Calculated properties

Formula, System, Method, Remark, Result
surface dissociation step CH₃C(O)CHCCH* + * → CH₃CCHCCH* + O* on Al/Ir-terminated IrAl(110), -, rev-vdW-DF2, not checked against measurements, reaction energy (each species adsorbed separately) 0.12 eV
"loss of one F atom from adsorbed AlF₂ to the Mo(111) surface, leaving AlF* and F*", -, rev-vdW-DF2, this method puts whole depositions too far uphill, reaction energy (each species adsorbed separately) 0.40 eV
amorphous SiO₂ with 4.1 OH/nm², "reaction [C4H9O3P]H* + Hf(NMe2)4 → [C4H9O3P]Hf(NMe2)3* + HNMe2 (Hf(NMe2)4 = tetrakis(dimethylamido)hafnium) at a full inhibitor layer of butylphosphonic acid (bound by BuPO3H2 + OH* → PC4H10O3* + H2O; 3.4 per nm²), supercell area of 1.45 nm²", rev-vdW-DF2//r2SCAN+rVV10, not checked against measurements; a chelated product may be lower; one patch of a glass that a learned potential made; the slab has a lower form, reaction energy (from the separated reactants to the adsorbed products) -2.08 eV; reaction energy (from the separated reactants to the separated products) -1.67 eV
CCHCHCHCC(ads) → CCHCHCHC(ads) + C(ads) on Ir(211), -, optB88-vdW//rev-vdW-DF2, not checked against measurements, reaction energy (each species adsorbed separately) -0.22 eV